* initially clean Nb(110) after adsorption of 9.8 N atoms per nm², 0.92 nm² cell: r2SCAN+rVV10 (remark: a rebuilt layer, which a real surface needn't reach; from a provisional projection) pre-modification mean ICOHP of the Nb-Nb back bonds that survive, at surface Nb that becomes bonded to 1 added N -1.86 eV, back-bond strength as mean ICOHP after modification, intact Nb–Nb bonds of surface Nb bonded to 1 added N -1.59 eV